Calculated properties

r2SCAN + transition-state theory run on interstitial H in amorphous InGaZnO₄ (cooling rate of 270 × 10¹² K/s), S1 (168-atom structural model) (remark: a learned potential made the glass; the activation energy is too high, to judge by measurements) finished: log10 of the defect's diffusivity in cm²/s (charge +1, at 100 °C) = -19.0, log10 of the defect's diffusivity in cm²/s (charge +1, at 200 °C) = -15.1, log10 of the defect's diffusivity in cm²/s (charge +1, at 300 °C) = -12.5, log10 of the defect's diffusivity in cm²/s (charge +1, at 400 °C) = -10.7